Computed values

r²SCAN+rVV10 run on Hg2SnS4 (P-42m) finished: mean atomic volume = 25.6 Å^3/atom
r²SCAN run on Sc4ZrN2 (Imm2, no. 44) finished: E_form = -1.17 eV per atom
r²SCAN+U run on alpha-MnSO4 finished: stabilisation energy of the lowest-energy order found (collinear or non-collinear) with respect to the candidate's own magnetic order = 0.0 meV per magnetic atom, energy lowering due to spin noncollinearity with the structure frozen = 0.0 meV per magnetic atom, energy lowering from the most stable collinear to a non-collinear spin structure = 0.0 meV per magnetic atom, energy gain of noncoplanar order over the lowest coplanar or collinear state = 0.0 meV per magnetic atom, energy gain of the most stable spin configuration, collinear or otherwise, over ferromagnetic alignment = 5 meV per magnetic atom, magnetization allowing for noncollinear spins = 0.00 T
r²SCAN run on LaRh2 (P6/mmm, no. 191) finished: calculated E_gap = 0.00 eV [expt.: LaRh2 (Fd-3m): band gap = 0 eV (a metal, no gap)]
r²SCAN+U run on MnAlO2(BO3) (Cmc21, no. 36) finished: mean atomic volume = 9.1 Å^3/atom
r²SCAN run on MnAs2O6 (P-31m, no. 162) finished: elastic shear modulus = 75 GPa, E = 194 GPa
r²SCAN+rVV10 run on YCuAlP (P4/nmm, no. 129) finished: mean atomic volume = 19.0 Å^3/atom
r²SCAN+U+rVV10 run on Fe3S2I5 (I-4, no. 82) finished: bulk modulus K = 15 GPa
the RPA on formation and cohesion (on r²SCAN's orbitals) run on B2 VTc finished: formation energy from exact exchange plus RPA correlation (EXX+RPA) = -0.41 eV per atom
r²SCAN+rVV10 run on BiMoSbSe5 (P-1) finished: ρ = 6.64 g/cm³, E_hull (compound itself excluded from the hull) = 44 meV atom⁻¹, E_coh per atom = 3.57 eV per atom
r²SCAN+U run on Ni5SnF12 (I41md, no. 109) finished: E_form = -2.25 eV per atom
r²SCAN run on Ba2Co2O5 (I41/amd, no. 141) finished: E_form = -1.95 eV per atom
r²SCAN+U+rVV10 run on MnBr2 (P-3, no. 147) finished: elastic shear modulus = 16 GPa, E = 40 GPa
r²SCAN+U+rVV10 run on BiNi3O6 (Pc, no. 7) finished: mean atomic volume = 10.3 Å^3/atom
r²SCAN run on NiBe3O (P-4m2, no. 115) finished: E_hull (compound itself excluded from the hull) = 67 meV atom⁻¹, E_coh per atom = 5.11 eV per atom, density of states at the Fermi level = 0.19 per eV per atom
r²SCAN run on AuIrO2 (R-3m, no. 166) finished: E_form = -0.43 eV per atom